Calculated properties

Compound; Symmetry; Method; Result
Ag4TeSeS6; Cm; r2SCAN; V/N 23.2 Å³ per atom
LuYCo4; F-43m; a learned potential, quasi-harmonic to first order, on a structure that the potential relaxed and DFT didn't; thermal expansion coefficient along the c axis at room temperature from a machine-learned potential 12.3 10⁻⁶/K
HgAl2Te4; I-42m; r2SCAN+rVV10; magnetic moment 0.00 μB/atom
half-Heusler LiAuSb; -; r2SCAN; formation energy from the elements -0.50 eV/atom